Compound  Symmetry  Case  Theory  Remark  Result
LuRh3B2  P6/mmm  r2SCAN structure  r2SCAN with spin–orbit coupling  -  product ρλ of resistivity and mean free path (constant mean free path, along a) 31.8 ×10⁻¹⁶ Ω m²; product ρλ of resistivity and mean free path (constant mean free path, along c) 5.76 ×10⁻¹⁶ Ω m²; product ρλ of resistivity and mean free path (constant mean free path, from the conductivity's mean over directions) 12.7 ×10⁻¹⁶ Ω m²
CoAl  Pm-3m  free-standing 1.4 nm thick (110) film, 7 atomic layers  RPBE on rescaled PBEsol geometries  this method missed its lab check on elements' work functions  work function 4.73 eV
amorphous Si3N4 with 4.3 NH2 and 4.3 NH per nm²  -  reaction N-H* + Hf(NMe2)4 → N-Hf(NMe2)3* + HNMe2 (first ligand exchange), 1.16 nm² cell  rev-vdW-DF2//r2SCAN+rVV10  r2SCAN+rVV10 missed its lab check on barriers; a more strongly bound state lies off this path; its edge-sharing tetrahedra may be unusually reactive; one patch of a glass that a learned potential made  activation barrier (from the adsorbed state) 0.34 eV
(Sc, H) co-doped anatase TiO2 (1 Sc_Ti + 1 H_i in 8 f.u.)  -  lowest arrangement found, stress-free, space group Cm  HSE06 on r2SCAN+rVV10 geometries  not checked against measurements  theoretical band gap 3.73 eV
gas-phase dipolar dissociation e⁻ + MnH → Mn⁺ + H⁻ + e⁻  -  -  PBE0-D3(BJ)//ωB97X-D3(BJ)  not checked against measurements; a ground state's spin is unsure  thermochemical threshold energy at 0 K 8.29 eV
gaseous HfCl3(OH)  -  -  PBE0-D3(BJ)  -  Hf-Cl distance (centre to ligand) 2.321 Å; Hf-O distance (centre to ligand) 1.870 Å; intrinsic atomic orbital charge on the central Hf 1.35 e; Bader charge on the central Hf 2.52 e
clean Co(0001)  -  reaction MoO2Br2 → MoO2Br* + Br*, 0.84 nm² cell  r2SCAN+rVV10  -  Mo-Br distance at the transition state (a bond that the reaction breaks) 3.02 Å; lower bound on the transition state's imaginary frequency 37 cm-1; zero-point correction to the transition-state energy (relative to the separated reactants) -0.01 eV
amorphous SiO2 surface carrying 4.1 × 10¹⁴ OH/cm²  -  band of the bend of OH bonded to Si (mixed with the motion of the slab's own bonds; Si-O stretch of OH bonded to Si; the 2nd highest in wavenumber of 3 such; one mode per cell) at the reacting site after the step O-H* + SiMe3Cl → O-SiMe3* + HCl, 1.5 nm² cell  rev-vdW-DF2  not checked against measurements; one small patch, and a learned potential made the glass; the product may have lower forms  infrared intensity (per cell, field normal to the surface) 0.8 km/mol
the gas-phase reaction CH2Br2 → CHBr2 + H  -  -  a collision-limit estimate on ωB97M-V//PBE0-D3(BJ)  not checked against measurements  log10 of an upper bound on the high-pressure rate constant in s⁻¹ (200 °C) -27.7; log10 of an upper bound on the high-pressure rate constant in s⁻¹ (300 °C) -19.8; log10 of an upper bound on the high-pressure rate constant in s⁻¹ (400 °C) -14.3
c-Ge (Fd-3m) at a substitutional Sb doping level of 2.0×10²⁰ cm⁻³ (atomic fraction 0.463%)  -  periodic array of neutral dopants, at the undoped r2SCAN lattice, no spin-orbit coupling, conduction band edge taken at L  r²SCAN  the same calculation in HSE06 missed its lab check; the band edge that is followed isn't the host's outermost in this method  theoretical change in the band gap (undoped host with as many electrons in jellium) -0.002 eV
gaseous GeH2(OMe2)⁻  -  doublet, in loosely held pieces, anion of: (dimethyl ether)dihydridogermanium  ωB97X-D3(BJ)  -  Hirshfeld charge on the Ge atom -0.56 e; Hirshfeld spin population on the Ge atom 0.90
Cu2O(100) with 5.6 bridging OH per nm² (a model of copper's native oxide)  -  reaction O-H* + Ru(EtCp)(dmpd) → O-Ru(dmpd)* + EtCpH (Ru(EtCp)(dmpd) = (2,4-dimethylpentadienyl)(ethylcyclopentadienyl)ruthenium), 1.43 nm² cell  r2SCAN+rVV10  not checked against measurements  reaction energy (from the separated reactants to the adsorbed products) 0.02 eV; reaction energy (from the separated reactants to the separated products) 1.41 eV; reaction energy (from the separated reactants to the separated products, with the surface annealed) 0.99 eV; desorption energy of the gaseous product 1.39 eV
gaseous ZrCl2(NH2)  -  name: amidodichlorozirconium  binary-encounter-Bethe (BEB) theory on Hartree-Fock orbitals with an ωB97M-V threshold  not checked against measurements; Hartree-Fock's electronic state may differ from DFT's  total electron-impact ionization cross section at 50 eV 12.5 Å²; total electron-impact ionization cross section at 70 eV 13.0 Å²; total electron-impact ionization cross section at 100 eV 12.6 Å²; total electron-impact ionization cross section at 200 eV 9.86 Å²; total electron-impact ionization cross section at 500 eV 5.73 Å²; total electron-impact ionization cross section at 1000 eV 3.46 Å²
NO(ads) on W(110)  -  1.14 nm² cell  RPBE//rev-vdW-DF2  -  mean adsorption energy per adsorbate (negative if bound) (7.0 per nm²) -2.74 eV; mean adsorption energy per adsorbate (negative if bound) (8.8 per nm²) -2.50 eV; mean adsorption energy per adsorbate (negative if bound) (10.5 per nm²) -2.16 eV; mean adsorption energy per adsorbate (negative if bound) (14.1 per nm²) -1.82 eV; mean adsorption energy per adsorbate (negative if bound) (15.8 per nm²) -1.47 eV
clean Si(001)-2×1  -  band of the antisymmetric deformation of SiH3 bonded to Si (2 modes per cell) at the reacting site after the step Si2H6(g) → Si2H5* + H* (at neighbouring atoms of two dimers in one row (bare Si and bare Ge)), 2.4 nm² cell  rev-vdW-DF2  not checked against measurements; the product may have lower forms  infrared intensity (per cell, field normal to the surface) 53 km/mol
indium gallium zinc oxide (InGaZnO4)  P2/m  oxygen vacancy (VO), with its cations ordered, on the O site with 3 In + 1 Zn neighbours at a mean 2.12 Å, net spin 1 μB at charge +1 and 0 μB at charge 0, in a metastable form at charge 0  HSE  one charge is never the lowest (negative U); one vibration describes it poorly; such barriers missed their lab check, and real ones can be far lower  classical capture barrier from the configuration-coordinate curves (electron capture at charge +1) 0.04 eV; Marcus capture barrier (electron capture at charge +1) 0.05 eV; classical capture barrier from the configuration-coordinate curves (hole capture at charge 0) 0.46 eV; Marcus capture barrier (hole capture at charge 0) 0.48 eV